Calculated properties

B8 barium oxide(11-20) surface (t_film = 15.0 Å) was studied in HSE06, where its calculated band gap E_g equals 2.0 eV. Experimentally, bulk BaO (rocksalt, Fm-3m) has a band gap of 4.0 eV. ordered Hf0.6Ti0.4SSe (Cm, no. 8) was studied in HSE06, where its calculated band gap E_g equals 0.7 eV.